Calculated properties

| compound | space group | system | theory | remark | result |
|---|---|---|---|---|---|
| W3MoO12 | Cmmm | +4.5% shear strain between [001] and [100] | DFT-LDA | - | mean NN distance 1.891 Å; shortest W–neighbor distance in the first coordination shell 1.892 Å; maximum first-shell W–neighbour separation r$_{max}$ 1.901 Å |
| Pd-Cd compound PdCd$_3$ | Pm-3m, #221 | +3% uniaxial strain along [001], other dimensions held | GGA-PBEsol | - | mean NN distance 2.942 Å; shortest Pd–neighbor distance in the first coordination shell 2.942 Å; maximum first-shell Pd–neighbour separation r$_{max}$ 2.987 Å |
| Fe-Co-Al compound Fe$_2$CoAl | P4/mmm, #123 | +1.5% shear strain between [110] and [001] | GGA-PBEsol | - | mean NN distance 2.418 Å; shortest Fe–neighbor distance in the first coordination shell 2.393 Å; maximum first-shell Fe–neighbour separation r$_{max}$ 2.927 Å |
| Ti$_4$CoNi$_3$Si$_4$ (titanium cobalt nickel silicide) | Pm, #6 | +2% biaxial strain in the (001) plane, other dimensions held | GGA-PBE | - | mean NN distance 2.425 Å; shortest Si–neighbor distance in the first coordination shell 2.309 Å; maximum first-shell Si–neighbour separation r$_{max}$ 2.690 Å |
| KSbO$_3$ | R-3, #148 | +2.25% shear strain between [0001] and [11-20] | GGA-PBE | - | mean NN distance 2.141 Å; shortest Sb–neighbor distance in the first coordination shell 2.028 Å; maximum first-shell Sb–neighbour separation r$_{max}$ 2.051 Å |
| HfZrO$_4$ (hafnium zirconium oxide) | P-4m2, #115 | -3% uniaxial strain along [001], other dimensions held | GGA-PBEsol | - | mean NN distance 2.077 Å; shortest O–neighbor distance in the first coordination shell 2.071 Å; maximum first-shell O–neighbour separation r$_{max}$ 2.082 Å |
| SnGeSe2 | - | sheet, +2.4% biaxial strain in its plane | GGA-PBE | - | mean NN distance 2.623 Å; height difference Δz between the highest and lowest atoms 2.666 Å; shortest Ge–neighbor distance in the first coordination shell 2.541 Å; maximum first-shell Ge–neighbour separation r$_{max}$ 2.702 Å |
| CdGeI$_6$ | - | 2D form, -0.8% biaxial strain in its plane | GGA-PBEsol | - | mean NN distance 2.777 Å; height difference Δz between the highest and lowest atoms 3.285 Å; shortest I–neighbor distance in the first coordination shell 2.754 Å; maximum first-shell I–neighbour separation r$_{max}$ 2.933 Å |
| WMoB | P3m1 | on the lattice of WMoC | GGA-PBEsol | - | mean NN distance 2.136 Å; mean distance between the boron site and the 6 closest atoms 2.138 Å |
| ZrTiSnSe$_6$ (zirconium titanium tin selenide) | - | 2D form, +1.2% biaxial strain in its plane | r2SCAN meta-GGA | - | mean NN distance 2.617 Å; height difference Δz between the highest and lowest atoms 3.244 Å; shortest Se–neighbor distance in the first coordination shell 2.500 Å; maximum first-shell Se–neighbour separation r$_{max}$ 2.830 Å |
| CdAs$_2$SnS$_6$ | - | 2D form | GGA-PBEsol | - | mean NN distance 2.303 Å; height difference Δz between the highest and lowest atoms 3.550 Å; cell parameter a 6.467 Å; mean distance between the arsenic site and the 4 closest atoms 2.244 Å |
| Pd$_2$Ge (palladium germanide) | Pnma, #62 | on the lattice of Ni2Ge | GGA-PBE | - | mean NN distance 2.382 Å; mean distance between the palladium site and the 13 closest atoms 2.629 Å |
| ZrO2 | P42/nmc | - | GGA-PBEsol | doubtful | mean NN distance 2.077 Å; mean distance between the zirconium site and the 4 closest atoms 2.077 Å |
| CuZnS$_2$ (copper zinc sulfide) | P-4m2, #115 | +2% biaxial strain in the (110) plane, other dimensions held | GGA-PBE | - | mean NN distance 2.328 Å; shortest Cu–neighbor distance in the first coordination shell 2.315 Å; maximum first-shell Cu–neighbour separation r$_{max}$ 2.315 Å |
| Ge$_5$SiN$_8$ | I-4, #82 | +2.4% biaxial strain in the (001) plane, other dimensions held | GGA-PBEsol | - | mean NN distance 1.830 Å; shortest N–neighbor distance in the first coordination shell 1.778 Å; maximum first-shell N–neighbour separation r$_{max}$ 1.895 Å |
| NbWMoS6 | Cm | +3% biaxial strain in the (010) plane, other dimensions held | r²SCAN+D3(BJ) | - | mean NN distance 2.422 Å; shortest Mo–neighbor distance in the first coordination shell 2.417 Å; maximum first-shell Mo–neighbour separation r$_{max}$ 2.431 Å |